Calculated properties

Formula  Space group  Method  Result
Al6 Au1 Si4 Sr2  R3̄m  r²SCAN  maximum ρλ over the transport axes 105 ×10⁻¹⁶ Ω m²
Au1 Ba4 Ni1  C2/c  r²SCAN  maximum ρλ over the transport axes 54.0 ×10⁻¹⁶ Ω m²
C2 Gd2 Re1  Pnma  r²SCAN  maximum ρλ over the transport axes 99.7 ×10⁻¹⁶ Ω m²
C2 Hf3 Nb1 Sn2  P3m1  r²SCAN  maximum ρλ over the transport axes 32.7 ×10⁻¹⁶ Ω m²
CePt5Sb  P-1  r²SCAN  maximum ρλ over the transport axes 55.3 ×10⁻¹⁶ Ω m²
CaMg9Al3  C2/m  r²SCAN  maximum ρλ over the transport axes 17.9 ×10⁻¹⁶ Ω m²
Pd7 Pt3  C2/m  r²SCAN  maximum ρλ over the transport axes 6.96 ×10⁻¹⁶ Ω m²; spin polarization P of the electric current 3 %
Li1 Mg1 Sn2 Sr1  I4̄m2  r²SCAN  maximum ρλ over the transport axes 34.4 ×10⁻¹⁶ Ω m²
Sb1 Sn1 Sr1  P4/nmm  r2SCAN+rVV10  maximum ρλ over the transport axes 52.5 ×10⁻¹⁶ Ω m²
Al2 Ga8 Zn1  P4/mmm  r²SCAN  maximum ρλ over the transport axes 9.74 ×10⁻¹⁶ Ω m²
Ga3 Pt4 Y2  Cmce  r²SCAN  maximum ρλ over the transport axes 19.3 ×10⁻¹⁶ Ω m²
Mg11 Pd4 Pt9  Cmmm  r²SCAN  maximum ρλ over the transport axes 26.1 ×10⁻¹⁶ Ω m²
Co1 Fe3 Ni6  P2₁/m  r²SCAN  maximum ρλ over the transport axes 13.0 ×10⁻¹⁶ Ω m²; spin polarization P of the electric current 91 %
Mg2IrIn  I-4m2  r²SCAN  maximum ρλ over the transport axes 16.0 ×10⁻¹⁶ Ω m²
Cu2 Ni5 Zn2  P1̄  r²SCAN  maximum ρλ over the transport axes 14.9 ×10⁻¹⁶ Ω m²; spin polarization P of the electric current 53 %
Fe1 Mn1  Cm  r²SCAN  maximum ρλ over the transport axes 98.1 ×10⁻¹⁶ Ω m²
Ga1 Gd1 Mg1  P6̄2m  r²SCAN  maximum ρλ over the transport axes 231 ×10⁻¹⁶ Ω m²
Cu1 Ni2 Pt1  I4̄m2  r²SCAN  maximum ρλ over the transport axes 10.9 ×10⁻¹⁶ Ω m²; spin polarization P of the electric current 52 %
Hf4CoRu3  Pmmm  r²SCAN  maximum ρλ over the transport axes 18.6 ×10⁻¹⁶ Ω m²; spin polarization P of the electric current 9 %
La2PdGa3  Fmmm  r²SCAN  maximum ρλ over the transport axes 31.3 ×10⁻¹⁶ Ω m²
B6 Er2 Re1  Pbam  r²SCAN  maximum ρλ over the transport axes 112 ×10⁻¹⁶ Ω m²
Al3 Ge2 Ni5  Cmcm  r²SCAN  maximum ρλ over the transport axes 28.4 ×10⁻¹⁶ Ω m²
Co2 Cu1 Pd6  Fmmm  r²SCAN  maximum ρλ over the transport axes 13.3 ×10⁻¹⁶ Ω m²; spin polarization P of the electric current 33 %
Ca2 Ir3 Rh1 Si4  P4̄m2  r²SCAN  maximum ρλ over the transport axes 54.2 ×10⁻¹⁶ Ω m²
Bi2 Ni1 O8 Sb1  Cmmm  r2SCAN+U  maximum ρλ over the transport axes 109 ×10⁻¹⁶ Ω m²
Co5 Ni1 Pt2  Pbam  r²SCAN  maximum ρλ over the transport axes 9.94 ×10⁻¹⁶ Ω m²; spin polarization P of the electric current 64 %
Cu1 Ir1 Ti6  I4/mmm  r²SCAN  maximum ρλ over the transport axes 17.2 ×10⁻¹⁶ Ω m²
Sr2CuAu3Al4  P-4m2  r²SCAN  maximum ρλ over the transport axes 29.6 ×10⁻¹⁶ Ω m²
Co2 In1 Sm1  Pmma  r²SCAN  maximum ρλ over the transport axes 41.2 ×10⁻¹⁶ Ω m²
Bi1 Ru2 Y5  I4/mcm  r²SCAN  maximum ρλ over the transport axes 26.9 ×10⁻¹⁶ Ω m²
In1 Zr5  P6̄2m  r²SCAN  maximum ρλ over the transport axes 24.8 ×10⁻¹⁶ Ω m²
Ag3 Ba2 P4  Ibam  r²SCAN  maximum ρλ over the transport axes 38.5 ×10⁻¹⁶ Ω m²